Q: What does r²SCAN+rVV10 give for the reaction La-O + HCl → La-Cl + H-O of one molecule with one La-O bond in La$_2$Si$_2$O$_7$ in non-crystalline form (2.43 Å reactive La–O bond, one picked for a low TS, attacked La: 9 O neighbours, leaving-group O: 1 Si and 2 La neighbours at 103° and 110° to the bond, product state) (remark: a learned potential made the glass; other bonds change too; the molecule falls apart with no barrier; the attacked bond doesn't fully break)?
A: The distance from the attacked La to the leaving O is 2.68 Å, the distance from the attacked La to the molecule's Cl is 3.22 Å, the distance from the molecule's Cl to the transferred H is 2.33 Å and the distance from the leaving O to the transferred H is 0.98 Å.